Simulation summary

Q: What does r2SCAN give for the (111) surface plane of bixbyite-type Ta<sub>2</sub>N<sub>3</sub>?
A: The surface energy σ is 1.17 J/m^2.

Q: What does the study of doping limits (r2SCAN, against HSE06's band edges) give for Al1 Cu2 In1 S4 in I-4, no. 82?
A: The E<sub>CBM</sub> − E<sub>pin</sub> for n-type doping is 0.477 eV and the lowest Fermi level attainable by p-type doping, referenced to the VBM is -0.09 eV.

Q: What does a search for surface states (r2SCAN+rVV10) give for HgCd2S3 in Cc (remark: may differ on a face or cut of like energy)?
A: The calculated in-gap extent of unoccupied surface states below the bulk CBM is 0.00 eV, the calculated extent of occupied surface states into the band gap is 0.07 eV and the calculated part of the energy gap E<sub>g</sub> taken up by surface states is 0.07 eV.

Q: What does r2SCAN give for Sr8Co8O23 in I4/mmm?
A: The E<sub>f</sub> is -1.99 eV/atom.